First-principles data

* La2LuScO6 (space group P-6m2, hexagonal): GGA-PBEsol formation energy -3.26 eV/atom